First-principles data

gaseous Mg(NH2)(NEt2)⁺, doublet, cation of: amido(diethylamido)magnesium by ωB97X-D3(BJ) -> minimum Mg–N distance between central atom and ligand 1.852 angstrom, max. central atom-ligand distance d(Mg-N) 2.046 angstrom, ∠N–Mg–N 180 deg
gaseous Mg(NH2)(NEtMe)⁺, doublet, cation of: amido(ethylmethylamido)magnesium by ωB97X-D3(BJ) -> minimum Mg–N distance between central atom and ligand 1.851 angstrom, max. central atom-ligand distance d(Mg-N) 2.059 angstrom, ∠N–Mg–N 175 deg
gaseous Mg(iPr-amd)2⁺, doublet, cation of: bis(N,N'-diisopropylacetamidinato)magnesium by ωB97X-D3(BJ) -> minimum Mg–N distance between central atom and ligand 1.992 angstrom, max. central atom-ligand distance d(Mg-N) 2.144 angstrom, smallest N–Mg–N bond angle 61 deg, largest ∠N–Mg–N 139 deg
gaseous Mg(NH2)(NEt2), name: amido(diethylamido)magnesium by ωB97X-D3(BJ) -> minimum Mg–N distance between central atom and ligand 1.891 angstrom, max. central atom-ligand distance d(Mg-N) 1.904 angstrom, ∠N–Mg–N 180 deg